Simulation summary

LiAgF2 (I-42d), (110) slab, 9.2 Å film | DFT-PBEsol | ionization energy: 6.26 eV
La2YLuO6 (P3m1), (11-20) surface, 3.8 Å film | WC | ionization energy: 4.15 eV